DFT results

the gas-phase reaction SiH3(vinyl) → SiH3 + vinyl was studied in a collision-limit estimate on PBE0-D3(BJ) (remark: not checked against measurements), where its log10 of the upper-bound first-order rate constant (s⁻¹) in the high-pressure limit at 200 °C equals -24.1, its log10 of the upper-bound first-order rate constant (s⁻¹) in the high-pressure limit at 300 °C equals -16.6 and its log10 of the upper-bound first-order rate constant (s⁻¹) in the high-pressure limit at 400 °C equals -11.4.

the gas-phase reaction Co(MeCp)(chd) → Co(MeCp) + chd (chd: 1,3-cyclohexadiene) was studied in a collision-limit estimate on ωB97M-V//PBE0-D3(BJ) (remark: not checked against measurements; unsure, as CCSD(T) disagrees), where its log10 of the upper-bound first-order rate constant (s⁻¹) in the high-pressure limit at 200 °C equals -4.3, its log10 of the upper-bound first-order rate constant (s⁻¹) in the high-pressure limit at 300 °C equals 0.1 and its log10 of the upper-bound first-order rate constant (s⁻¹) in the high-pressure limit at 400 °C equals 3.1.

the gas-phase reaction Hf(MeCp)Br3 → Hf(MeCp)Br2 + Br was studied in a collision-limit estimate on PBE0-D3(BJ) (remark: not checked against measurements), where its log10 of the upper-bound first-order rate constant (s⁻¹) in the high-pressure limit at 200 °C equals -28.5, its log10 of the upper-bound first-order rate constant (s⁻¹) in the high-pressure limit at 300 °C equals -20.5 and its log10 of the upper-bound first-order rate constant (s⁻¹) in the high-pressure limit at 400 °C equals -14.9.

the gas-phase reaction SiMeCl3 → SiMeCl2 + Cl was studied in a collision-limit estimate on ωB97M-V//PBE0-D3(BJ) (remark: not checked against measurements), where its log10 of the upper-bound first-order rate constant (s⁻¹) in the high-pressure limit at 200 °C equals -34.8, its log10 of the upper-bound first-order rate constant (s⁻¹) in the high-pressure limit at 300 °C equals -25.6 and its log10 of the upper-bound first-order rate constant (s⁻¹) in the high-pressure limit at 400 °C equals -19.2.

the gas-phase reaction TaCl4(OH) → TaCl4 + OH was studied in a collision-limit estimate on ωB97M-V//PBE0-D3(BJ) (remark: not checked against measurements), where its log10 of the upper-bound first-order rate constant (s⁻¹) in the high-pressure limit at 200 °C equals -27.4, its log10 of the upper-bound first-order rate constant (s⁻¹) in the high-pressure limit at 300 °C equals -19.6 and its log10 of the upper-bound first-order rate constant (s⁻¹) in the high-pressure limit at 400 °C equals -14.0.

the gas-phase reaction SnMe(OMe)3 → SnMe(OMe)2 + OMe was studied in a collision-limit estimate on CCSD(T)//PBE0-D3(BJ) (remark: not checked against measurements), where its log10 of the upper-bound first-order rate constant (s⁻¹) in the high-pressure limit at 200 °C equals -17.1, its log10 of the upper-bound first-order rate constant (s⁻¹) in the high-pressure limit at 300 °C equals -10.6 and its log10 of the upper-bound first-order rate constant (s⁻¹) in the high-pressure limit at 400 °C equals -6.1.

Within a collision-limit estimate on r2SCAN-D4//PBE0-D3(BJ), the gas-phase reaction SiF(OH)3 → SiF(OH)2 + OH (remark: not checked against measurements) is found to have a log10 of the upper-bound first-order rate constant (s⁻¹) in the high-pressure limit at 200 °C of -42.1, a log10 of the upper-bound first-order rate constant (s⁻¹) in the high-pressure limit at 300 °C of -31.5 and a log10 of the upper-bound first-order rate constant (s⁻¹) in the high-pressure limit at 400 °C of -24.1.

Within a collision-limit estimate on r2SCAN-D4//PBE0-D3(BJ), the gas-phase reaction GaH3(C2H4) → GaH3 + C2H4 (remark: not checked against measurements; a ligand is only loosely held) is found to have a log10 of the upper-bound first-order rate constant (s⁻¹) in the high-pressure limit at 200 °C of 11.4, a log10 of the upper-bound first-order rate constant (s⁻¹) in the high-pressure limit at 300 °C of 12.2 and a log10 of the upper-bound first-order rate constant (s⁻¹) in the high-pressure limit at 400 °C of 12.7.

Within a collision-limit estimate on PBE0-D3(BJ), the gas-phase reaction Os(PF3)3 → Os(PF3)2 + PF3 (remark: not checked against measurements; a ground state's spin is unsure) is found to have a log10 of the upper-bound first-order rate constant (s⁻¹) in the high-pressure limit at 200 °C of -5.0, a log10 of the upper-bound first-order rate constant (s⁻¹) in the high-pressure limit at 300 °C of -0.8 and a log10 of the upper-bound first-order rate constant (s⁻¹) in the high-pressure limit at 400 °C of 2.1.

Within a collision-limit estimate on PBE0-D3(BJ), the gas-phase reaction Ru(EtCp)(dmpd) → Ru(dmpd) + EtCp (dmpd: 2,4-dimethylpentadienyl) (remark: not checked against measurements) is found to have a log10 of the upper-bound first-order rate constant (s⁻¹) in the high-pressure limit at 200 °C of -34.5, a log10 of the upper-bound first-order rate constant (s⁻¹) in the high-pressure limit at 300 °C of -24.6 and a log10 of the upper-bound first-order rate constant (s⁻¹) in the high-pressure limit at 400 °C of -17.7.

the gas-phase reaction [InH2Me]2 → 2 InH2Me was studied in a collision-limit estimate on ωB97M-V//PBE0-D3(BJ) (remark: not checked against measurements), where its log10 of the upper-bound first-order rate constant (s⁻¹) in the high-pressure limit at 200 °C equals 8.3, its log10 of the upper-bound first-order rate constant (s⁻¹) in the high-pressure limit at 300 °C equals 10.1 and its log10 of the upper-bound first-order rate constant (s⁻¹) in the high-pressure limit at 400 °C equals 11.3.

the gas-phase reaction GaCl2(NHiPr) → GaCl2 + NHiPr was studied in a collision-limit estimate on CCSD(T)//PBE0-D3(BJ) (remark: not checked against measurements), where its log10 of the upper-bound first-order rate constant (s⁻¹) in the high-pressure limit at 200 °C equals -18.9, its log10 of the upper-bound first-order rate constant (s⁻¹) in the high-pressure limit at 300 °C equals -12.1 and its log10 of the upper-bound first-order rate constant (s⁻¹) in the high-pressure limit at 400 °C equals -7.3.

Within a collision-limit estimate on ωB97M-V//PBE0-D3(BJ), the gas-phase reaction BiMe2(tBu) → BiMe2 + tBu (remark: not checked against measurements) is found to have a log10 of the upper-bound first-order rate constant (s⁻¹) in the high-pressure limit at 200 °C of 0.1, a log10 of the upper-bound first-order rate constant (s⁻¹) in the high-pressure limit at 300 °C of 3.5 and a log10 of the upper-bound first-order rate constant (s⁻¹) in the high-pressure limit at 400 °C of 5.9.

the gas-phase reaction GeH3(nPr) → GeH3 + nPr was studied in a collision-limit estimate on CCSD(T)//PBE0-D3(BJ) (remark: not checked against measurements), where its log10 of the upper-bound first-order rate constant (s⁻¹) in the high-pressure limit at 200 °C equals -15.9, its log10 of the upper-bound first-order rate constant (s⁻¹) in the high-pressure limit at 300 °C equals -9.8 and its log10 of the upper-bound first-order rate constant (s⁻¹) in the high-pressure limit at 400 °C equals -5.5.

the gas-phase reaction [WCl5]2 → 2 WCl5 was studied in a collision-limit estimate on ωB97M-V//PBE0-D3(BJ) (remark: not checked against measurements; a ground state's spin is unsure; spin-orbit coupling is treated only roughly; at the collision or kT/h limit), where its log10 of the upper-bound first-order rate constant (s⁻¹) in the high-pressure limit at 400 °C equals 13.1.

the gas-phase reaction LaCl3(CO) → LaCl3 + CO was studied in a collision-limit estimate on r2SCAN-D4//PBE0-D3(BJ) (remark: not checked against measurements), where its log10 of the upper-bound first-order rate constant (s⁻¹) in the high-pressure limit at 200 °C equals 12.0 and its log10 of the upper-bound first-order rate constant (s⁻¹) in the high-pressure limit at 300 °C equals 12.9.

the gas-phase reaction Si(OMe)3(acac) → Si(OMe)3 + acac (acac: acetylacetonato) was studied in a collision-limit estimate on ωB97M(2)//PBE0-D3(BJ) (remark: not checked against measurements), where its log10 of the upper-bound first-order rate constant (s⁻¹) in the high-pressure limit at 200 °C equals -25.9, its log10 of the upper-bound first-order rate constant (s⁻¹) in the high-pressure limit at 300 °C equals -17.6 and its log10 of the upper-bound first-order rate constant (s⁻¹) in the high-pressure limit at 400 °C equals -11.9.

the gas-phase reaction SnH3(NiPr2) → SnH3 + NiPr2 was studied in a collision-limit estimate on ωB97M(2)//PBE0-D3(BJ) (remark: not checked against measurements), where its log10 of the upper-bound first-order rate constant (s⁻¹) in the high-pressure limit at 200 °C equals -8.9, its log10 of the upper-bound first-order rate constant (s⁻¹) in the high-pressure limit at 300 °C equals -4.0 and its log10 of the upper-bound first-order rate constant (s⁻¹) in the high-pressure limit at 400 °C equals -0.7.

Within a collision-limit estimate on CCSD(T)//PBE0-D3(BJ), the gas-phase reaction SiH3(iPr) → SiH3 + iPr (remark: not checked against measurements) is found to have a log10 of the upper-bound first-order rate constant (s⁻¹) in the high-pressure limit at 200 °C of -18.2, a log10 of the upper-bound first-order rate constant (s⁻¹) in the high-pressure limit at 300 °C of -11.7 and a log10 of the upper-bound first-order rate constant (s⁻¹) in the high-pressure limit at 400 °C of -7.2.

the gas-phase reaction GaMe2(NMe2) → GaMe2 + NMe2 was studied in a collision-limit estimate on PBE0-D3(BJ) (remark: not checked against measurements), where its log10 of the upper-bound first-order rate constant (s⁻¹) in the high-pressure limit at 200 °C equals -15.5, its log10 of the upper-bound first-order rate constant (s⁻¹) in the high-pressure limit at 300 °C equals -9.4 and its log10 of the upper-bound first-order rate constant (s⁻¹) in the high-pressure limit at 400 °C equals -5.1.

the gas-phase reaction ZrCl(OiPr)3 → Zr(OiPr)3 + Cl was studied in a collision-limit estimate on ωB97M-V//PBE0-D3(BJ) (remark: not checked against measurements), where its log10 of the upper-bound first-order rate constant (s⁻¹) in the high-pressure limit at 200 °C equals -38.3, its log10 of the upper-bound first-order rate constant (s⁻¹) in the high-pressure limit at 300 °C equals -28.4 and its log10 of the upper-bound first-order rate constant (s⁻¹) in the high-pressure limit at 400 °C equals -21.5.

Within a collision-limit estimate on PBE0-D3(BJ), the gas-phase reaction SbH2(NMe2) → SbH2 + NMe2 (remark: not checked against measurements) is found to have a log10 of the upper-bound first-order rate constant (s⁻¹) in the high-pressure limit at 200 °C of -2.7, a log10 of the upper-bound first-order rate constant (s⁻¹) in the high-pressure limit at 300 °C of 0.9 and a log10 of the upper-bound first-order rate constant (s⁻¹) in the high-pressure limit at 400 °C of 3.4.

Within a collision-limit estimate on CCSD(T)//PBE0-D3(BJ), the gas-phase reaction SnH3(iPr) → SnH3 + iPr (remark: not checked against measurements) is found to have a log10 of the upper-bound first-order rate constant (s⁻¹) in the high-pressure limit at 200 °C of -9.8, a log10 of the upper-bound first-order rate constant (s⁻¹) in the high-pressure limit at 300 °C of -4.9 and a log10 of the upper-bound first-order rate constant (s⁻¹) in the high-pressure limit at 400 °C of -1.4.

Within a collision-limit estimate on PBE0-D3(BJ), the gas-phase reaction GaH3(AsH3) → GaH3 + AsH3 (remark: not checked against measurements) is found to have a log10 of the upper-bound first-order rate constant (s⁻¹) in the high-pressure limit at 200 °C of 11.2, a log10 of the upper-bound first-order rate constant (s⁻¹) in the high-pressure limit at 300 °C of 12.0 and a log10 of the upper-bound first-order rate constant (s⁻¹) in the high-pressure limit at 400 °C of 12.5.